Calculated properties

Formula  Case  Method  Ta-N Wiberg bond order (bond to the leaving group)
intermediate, Ta-N cleavage in TaO(OH)₂-NHTaO(OH)₂ by HF (aq), oxidized Ta-nitride surface cluster model  3 further explicit waters, etchant at 1 mol/L, a path on which the metal first binds the new group; at this point: with the bond whole and a new group other than water on the metal  ωB97M-V/SMD//B3LYP-D4  0.41